r2SCAN meta-GGA predicts that spinel ZnIn2O4 in Fd-3m has a formation enthalpy of -1.76 eV/atom.

Measurements on Ag on ZnS find a Schottky barrier for electrons of 1.65 eV (300 K, vacuum cleaved, photoresponse). r²SCAN+rVV10 with HSE06 band edges predicts that Fm-3m Ag(111) on F-43m ZnS(110), fit 3 (remark: this method failed a lab check: a barrier's change between two metals on one substrate) has an n-type SBH of 1.51 eV and a p-type SBH of 1.89 eV.

r²SCAN+rVV10 gives F-43m CdS(110) on P63/mmc YCuO2(11-22), fit 2 a W<sub>sep</sub> of 0.925 J m⁻², a shortest interatomic distance across the interface of 2.14 angstrom and an interface dipole (ID) of 0.619 eV.

r²SCAN+rVV10 with HSE06 band edges gives cubic TiN(100)/cubic BaTe(100) (remark: this method failed a lab check: a barrier's change between two metals on one substrate) an n-type SBH of 0.413 eV and a p-type SBH of 1.63 eV.

r²SCAN+rVV10 with HSE06 band edges gives Pm-3m SrMg(110) on Fd-3m MgAl2O4(110) (remark: this method failed a lab check: a barrier's change between two metals on one substrate) an n-type SBH of 2.28 eV and a p-type SBH of 4.99 eV.

r²SCAN with HSE06 band edges gives the Cr/BeTe(001) metal-semiconductor junction (remark: this method failed a lab check: a barrier's change between two contacts on one III–V crystal; this method failed a lab check: a barrier's change between two nitrides or other such compounds on Si or Ge) an n-type SBH of 2.32 eV and a p-type SBH of 0.0872 eV.

r²SCAN+rVV10 predicts that zircon-type CaCrO<sub>4</sub>(110) deposited on tetragonal LuVO<sub>4</sub>(110), lattice match 2 has a W<sub>sep</sub> of 1.78 J m⁻², a shortest interatomic distance across the interface of 2.29 angstrom and an interface dipole (ID) of -0.595 eV.

r2SCAN meta-GGA gives orthorhombic YNi<sub>2</sub>Si<sub>2</sub> in #57 a net magnetic moment μ of 0.00 μB per atom.

r²SCAN+rVV10 gives tetragonal MgF<sub>2</sub>(110) deposited on cubic Si(110) a W<sub>sep</sub> of 0.832 J m⁻², a shortest interatomic distance across the interface of 1.79 angstrom and an interface dipole (ID) of -0.433 eV.

r²SCAN+rVV10 with HSE06 band edges gives P42/mnm TiO2(100) on C2/m Ga4GeO8(001), fit 2 a valence-band edge of TiO<sub>2</sub> above that of Ga<sub>4</sub>GeO<sub>8</sub> of 0.410 eV and a conduction-band edge of TiO<sub>2</sub> above that of Ga<sub>4</sub>GeO<sub>8</sub> of -0.463 eV.

r²SCAN+rVV10 with HSE06 band edges predicts that hexagonal MgB<sub>2</sub>(10-10)/orthorhombic SrZrO<sub>3</sub>(001) (remark: this method failed a lab check: a barrier's change between two metals on one substrate) has an n-type SBH of 1.56 eV and a p-type SBH of 3.74 eV.

r²SCAN+rVV10 predicts that cubic FeCo(110) deposited on orthorhombic CaZrO<sub>3</sub>(100), lattice match 2 has a shortest interatomic distance across the interface of 2.06 angstrom and an interface dipole (ID) of 1.89 eV.

r²SCAN+rVV10 gives Im-3m Mo(110) on I-42d CuAlS2(101) a shortest interatomic distance across the interface of 2.40 angstrom and an interface dipole (ID) of 0.0561 eV.

r²SCAN+rVV10 predicts that orthorhombic MgGeN<sub>2</sub>(010) deposited on hexagonal GaN(11-20) has a W<sub>sep</sub> of 4.06 J m⁻², a shortest interatomic distance across the interface of 1.89 angstrom and an interface dipole (ID) of -0.725 eV.

r²SCAN+rVV10 with HSE06 band edges predicts that Fm-3m Li2Se(111) on P63mc CdSe(10-10) has a valence-band edge of Li<sub>2</sub>Se above that of CdSe of -0.333 eV and a conduction-band edge of Li<sub>2</sub>Se above that of CdSe of 1.89 eV.

r2SCAN meta-GGA predicts that tetragonal ErCo2B2 in I4/mmm has a ρ of 8.95 g cm⁻³, an energy above the convex hull of competing phases of -38 meV per atom and a DOS at the Fermi level of 0.30 per eV per atom.

r²SCAN+rVV10 with HSE06 band edges gives hexagonal Ru(0001)/PbFCl-type BaHBr(001) (remark: this method failed a lab check: a barrier's change between two metals on one substrate) an n-type SBH of 1.86 eV and a p-type SBH of 2.22 eV.

r²SCAN+rVV10 gives R-3c IrF3(01-12) on Pnma LaRhO3(110) a W<sub>sep</sub> of 2.07 J m⁻², a shortest interatomic distance across the interface of 2.10 angstrom and an interface dipole (ID) of 3.61 eV.

r²SCAN+rVV10 with HSE06 band edges predicts that the tetragonal SnO<sub>2</sub>(101)/rhombohedral La<sub>4</sub>Ti<sub>3</sub>O<sub>12</sub>(0001) heterojunction has a valence-band edge of SnO<sub>2</sub> above that of La<sub>4</sub>Ti<sub>3</sub>O<sub>12</sub> of -0.147 eV and a conduction-band edge of SnO<sub>2</sub> above that of La<sub>4</sub>Ti<sub>3</sub>O<sub>12</sub> of -1.79 eV.

r2SCAN meta-GGA gives Ta3CoB5 in P-62m a G of 204 GPa and a modulus of elasticity of 500 GPa.

r²SCAN+rVV10 gives F-43m ZnTe(100) on Pbam PbZrO3(001) a W<sub>sep</sub> of 1.01 J m⁻², a shortest interatomic distance across the interface of 1.92 angstrom and an interface dipole (ID) of 0.852 eV.

r²SCAN+rVV10 predicts that cubic BaNbO<sub>3</sub>(100) deposited on orthorhombic SrHfO<sub>3</sub>(010) (remark: this method failed a lab check: work of separation) has a W<sub>sep</sub> of 2.96 J m⁻².

r2SCAN meta-GGA gives TiNi9Ge2 in P4/mmm a compression modulus of 214 GPa.

r²SCAN+rVV10 with HSE06 band edges predicts that the cubic RbF(100)/cubic PbSe(100) heterojunction has a valence-band edge of RbF above that of PbSe of -4.07 eV and a conduction-band edge of RbF above that of PbSe of 3.36 eV.